First-principles data

Ni₃Al₂Si₃(101̄1) (space group R3m), without spin polarization by r2SCAN → γ_surf 1.58 J/m²
Ca₃GeSi₂O₉ (space group P1̄) by r2SCAN → calculated density 3.19 g/cc, E_hull (compound itself excluded from the hull) 10 meV per atom, E_coh 6.02 eV/atom
sodium lanthanum titanate (NaLaTi₂O₆) (space group Cmmm) by a fit to the RPA's screening (on r2SCAN's bands) → range-separation parameter of the model dielectric function 1.40 Å⁻¹
NbFeSn (space group F-43m) by r2SCAN → formation energy per atom -0.03 eV/atom
cubic spinel LiRh₂O₄(100) by RPBE → ΔE_O (RPBE) 1.79 eV, ΔE_Cl (RPBE) -0.50 eV, RPBE adsorption energy of O relative to that of Cl 2.29 eV
thoreaulite (SnTa₂O₆), (100) surface plane by r2SCAN → ionisation energy 5.40 eV
Y₂Po₃(103) (space group Fddd) by r2SCAN → γ_surf 0.36 J/m²
bismuth oxide (Bi₂O₃) (space group Pnma) by a learned potential, on slabs that it relaxed and DFT didn't → ⟨γ⟩_Wulff (MLIP-relaxed slabs, not DFT-relaxed) 0.43 J/m², Wulff area fraction of the main facet family from slabs relaxed with a machine-learning potential but not with DFT 35 %, flatness of the Wulff construction from slabs optimized with a machine-learned interatomic potential and not with DFT 1.29, elongation of the Wulff construction from slabs optimized with a machine learning interatomic potential but not with DFT 1.04, Wulff particle sphericity Ψ (surface slabs relaxed by a machine-learning force field, not DFT) 0.92